Simulation summary

With PBE, we obtain for CaMo$_{2}$B$_{6}$ (R-3m) an E$_{f}$ of -0.40 eV atom⁻¹. With r2SCAN linear response, we obtain for LiFeSe$_{2}$ (I-42d) (transition: Néel) a linear-response Curie–Weiss temperature Θ$_{CW}$ of -1195 K, a spin-wave bandwidth (linear response) of 162 meV and a magnon velocity from linear response of 66.0 km s⁻¹. With HSE06, we obtain for AlOCl (Pmmn) a theoretical direct band gap of 7.55 eV. With r2SCAN+rVV10, we obtain for LaV$_{2}$Ru$_{2}$Cu (Cmcm) a ρ$_{calc}$ of 8.44 g cm⁻³, an energy relative to competing phases of 40 meV/atom, an E$_{coh}$ of 5.52 eV atom⁻¹ and a density of states at the Fermi energy of 0.74 per eV per atom. With r2SCAN+rVV10, we obtain for CsNaO (R-3m) a cell volume per atom of 22.5 Å^3/atom. Calculations on monoclinic RbGaSi3As4 (Cm) with r2SCAN yield a G of 21 GPa and an elastic modulus (E) of 52 GPa. Calculations on RbBr$_{5}$ (P4bm) with r2SCAN+rVV10 yield a magnetization M of 0.00 Bohr magnetons per atom. Calculations on BaI$_{2}$ (Fm-3m) with PBE yield an E$_{f}$ of -1.83 eV atom⁻¹. When BaI2 (PbCl2 type, Pnma) is measured, the formation enthalpy is -144 kcal/mol (298 K).